Formula  Case  Functional  Remark  Result
alpha-alumina  hafnium atom occupying an aluminum lattice site (Hf<sub>Al</sub>), total magnetic moment 1 μB for q = 0 and 0 μB for q = -1  DD-r2SCAN  -  generalized coordinate change ΔQ, charge states 0/-1 5.32 amu^½ Å; peak atomic displacement for the 0/-1 charge-state pair 0.92 Å
reaction Mo(CH2CHCH2)Cp(CO)2* + O* → Mo(cyclo[CCHCHCHCH])(CH2CHCH2)(CO)2* + OH* on Mo(110)  -  rev-vdW-DF2  -  d<sub>TS</sub>(C-H), breaking bond 1.48 Å; H-O bond length in the transition state (forming bond) 1.20 Å; rigid-slab imaginary frequency at the first-order saddle point, given as a positive number 1275 cm-1; Q<sub>ads</sub>^TS (Bader, net) -3.77 e; ZPE(TS) − ZPE(reactant state) -0.15 eV
ferroelectric orthorhombic (Pca2_1) ZrO<sub>2</sub>(001) sandwiched between IrAl(110) electrodes under short-circuit conditions  t<sub>FE</sub> = 8 cation layers, IrAl (CsCl type) strained to the FE, abrupt interfaces, single domain, P referenced to Fm-3m fluorite  r2SCAN+rVV10  not checked against measurements  lower principal value of the electrode's lattice-mismatch strain when fitted to the film (positive if stretched) 1.7 %; maximum principal strain of the electrode matched to the film (tensile positive) 3.6 %
gas-phase dissociative electron attachment e⁻ + BMe2(OCH2CF3) → BMe2⁻ + OCH2CF3  -  PBE0-D3(BJ)//ωB97X-D3(BJ)  not checked against measurements  thermochemical threshold at 0 K 5.77 eV
free-standing HfO<sub>2</sub> slab (parent phase: polar orthorhombic Pca21, orientation: (110), cation layers: 8)  polarization along c, NH substituted for O on both surfaces, 3 per surface per 36 Å² cell  LDA on r2SCAN+rVV10 geometries  not checked against measurements  γ<sub>surf</sub> (mean of both faces, relative to the crystal and free NH3 and H2O at 0 K) 3.25 J/m²; energy above the monoclinic bulk (space group P21/c), with NH<sub>3</sub> and H<sub>2</sub>O referenced to the free molecules at 0 K 974.3 meV per cation; energy of the uncleaved crystal above the bulk monoclinic phase (space group P21/c) 48.6 meV per cation; energy of reaction of the bare film with NH<sub>3</sub> to release H<sub>2</sub>O, per O replaced by NH (exothermic if negative) 1.047 eV
c-C(CHCH<sub>2</sub>)CHCHCHCH on IrAl(110) with mixed Al/Ir termination  -  r2SCAN+rVV10//rev-vdW-DF2  the same calculation in rev-vdW-DF2 missed its lab check  ΔE<sub>form</sub> (ref. CH<sub>4</sub>(g) and H<sub>2</sub>(g)) 6.74 eV
thermal atomic layer deposition of RhSi from RhF<sub>6</sub> and then SiH<sub>3</sub>CH<sub>3</sub> on the silicon-terminated RhSi(011) surface (MnP structure, b < a < c)  doses: 10 Pa for 2 s then 100 Pa for 10 s, with 5 s purges  a mean-field microkinetic model on r2SCAN+rVV10//rev-vdW-DF2 (worse than guessing on published processes)  this model missed its lab check; some by-products' volatility is assumed; saturation is unsure, as dense layers rebuild the surface; self-limited growth; the amount may depend on the film's assumed reach  net areal density of Rh atoms added per cycle at 300 °C 8.3 atoms/nm²; net areal density of Si atoms added per cycle at 300 °C 11 atoms/nm²
SiH<sub>2</sub>Cl<sub>2</sub> adsorbate on the Si termination of HfSi(210) (axis convention b < c < a)  -  rev-vdW-DF2  -  ΔZPE of adsorption -0.02 eV; total net Bader charge summed over the adsorbate atoms -1.01 e; ΔWF on adsorption, 1.07 nm² per adsorbate 0.25 eV; highest adsorbate normal-mode frequency (harmonic approximation) 2160 cm-1
adsorption layer of CH on the (210) facet of TiSi (silicon termination, cell edges b < c < a)  lateral cell area: 0.97 nm²  rev-vdW-DF2  not checked against measurements  integral formation energy per adsorbate at 1.0 nm⁻², CH<sub>4</sub>(g)/H<sub>2</sub>(g) references 1.19 eV; integral formation energy per adsorbate at 4.1 nm⁻², CH<sub>4</sub>(g)/H<sub>2</sub>(g) references 1.25 eV; integral formation energy per adsorbate at 6.2 nm⁻², CH<sub>4</sub>(g)/H<sub>2</sub>(g) references 1.35 eV; integral formation energy per adsorbate at 8.2 nm⁻², CH<sub>4</sub>(g)/H<sub>2</sub>(g) references 1.43 eV; integral formation energy per adsorbate at 10.3 nm⁻², CH<sub>4</sub>(g)/H<sub>2</sub>(g) references 1.49 eV; integral formation energy per adsorbate at 12.3 nm⁻², CH<sub>4</sub>(g)/H<sub>2</sub>(g) references 1.60 eV
F occupying the oxygen site in underdense a-InGaZnO<sub>4</sub> (ρ = 5.24 g cm⁻³)  O site, pre-defect bonds 1.80/1.87 Å to Ga and 1.95 Å to Zn, E<sub>F</sub> = E<sub>C</sub>, vs. ½F<sub>2</sub> and ½O<sub>2</sub>  DD-PBE0  a learned potential made the glass; not checked against measurements; one site in one model  formation energy in charge state +1 -0.08 eV
aqueous conversion of [Bi(HO2)2(H2O)4]⁺ (roughly octahedral, singlet, ligand bound by 2 O, protonated at O ×2) to [Bi(HO2)2(H2O)5]⁺ (pentagonal bipyramidal, singlet, ligand bound by 2 O, protonated at O ×2)  balanced by liquid water; ligand, in any protonation state: peroxide  LC-ωPBE-D3(BJ)/SMD//B3LYP-D4 with no outer waters  not checked against measurements  Gibbs energy change under standard-state conditions at 25 °C 18.4 kJ/mol
F-doped rutile TiO<sub>2</sub> with 4 F replacing O and 1 Ti vacancy per 16 formula units  relaxed to zero stress, lowest-energy configuration sampled, SG P1  PBEsol  not checked against measurements  frequency of the lowest optical mode at Γ in the 47-atom cell without LO-TO splitting 53 cm-1; ω<sub>max</sub>(Γ) (optical modes, 47-atom cell, no LO-TO splitting) 848 cm-1